Calculated properties

Crystal; System; Theory; Remark; Zero-point energy of the transition state minus that of the reactant state, with hydrogen [eV]; ΔE_ZPE‡ (forward, D) [eV]; Zero-point vibrational energy correction to the reverse activation barrier, ordinary hydrogen (¹H) [eV]; ZPVE correction to the reverse reaction barrier with D [eV]; ΔZPE of reaction for H [eV]; Zero-point energy correction to the reaction energy, with deuterium [eV]
Ge_2Si≡Ge• centre near the interface of SiO2 on relaxed Si0.25Ge0.75(001); 0.5 Å into the Si0.25Ge0.75 from interface 2, total charge 0, reaction: Ge• + HCl → Ge-Cl + H; r²SCAN; "one path at one site in one model; the released atom ends up bonded, not free; more than one step, with one saddle converged; the reactants have a lower arrangement; only H's modes are counted; not checked against measurements"; -0.071; -0.050; -0.094; -0.067; 0.023; 0.016
SiO2 on Si0.75Ge0.25(001) strained to Si; Si dangling bond (backed by two Si and one Ge, a centre of the Pb family) near the interface, 0.9 Å into the Si0.75Ge0.25 from interface 1, total charge +1, reaction: Si-H → bare Si + H on a nearby anion; r²SCAN; "one path at one site in one model; only H's modes are counted; the same calculation in HSE06 missed its lab check"; -0.071; -0.050; -0.171; -0.121; 0.100; 0.070
SiO2/Si0.5Ge0.5(001) strained to Si; Si dangling bond (backed by two Si and one Ge, a model of the Pb1 centre) near the interface, 1.0 Å into the Si0.5Ge0.5 from interface 1, total charge -1, reaction: Si-H + H in a bond of the channel → bare Si + H2; r²SCAN; "one path at one site in one model; the bonds that change differ from those named; the products have a lower arrangement; only H's modes are counted; the same calculation in HSE06 missed its lab check"; -0.133; -0.094; -0.064; -0.045; -0.069; -0.049
dangling bond of As3≡Ga• type near the In0.5Ga0.5As(110)/Al2O3 interface; 1.2 Å into the In0.5Ga0.5As from interface 1, the upper (110) face of In0.5Ga0.5As against Al2O3, total charge +1, reaction: Ga-H + H in a bond of the channel → bare Ga + H2; r²SCAN; "one path at one site in one model; the bonds that change differ from those named; the reactants have a lower arrangement; only H's modes are counted; not checked against measurements"; -0.069; -0.049; -0.067; -0.047; -0.002; -0.002
normal Si-O bond close to the Si(001)/Si4O5N2 interface; 1.3 Å into the Si from interface 2, total charge 0, reaction: Si-O + H2 → Si-H + H-O; r²SCAN; "one path at one site in one model; only H's modes are counted; not checked against measurements"; -0.044; -0.031; -0.152; -0.107; 0.108; 0.077
V_O near the orthorhombic HfO2(100)/amorphous SiO2 interface; 3.0 Å into the orthorhombic HfO2 from interface 1, total charge +1, reaction: H in the O vacancy → the vacancy + H on a nearby anion; r²SCAN; "one path at one site in one model; only H's modes are counted; not checked against measurements"; 0.073; 0.052; -0.045; -0.032; 0.118; 0.084
an N dangling bond (backed by three Ga) near the interface of Al2O3 on GaN(0001); 1.0 Å into the GaN from interface 2, the N face, (000-1), of GaN against Al2O3, total charge 0, reaction: N-H → bare N + H on a nearby anion; r²SCAN; "one path at one site in one model; only H's modes are counted; not checked against measurements"; -0.154; -0.109; -0.133; -0.094; -0.021; -0.015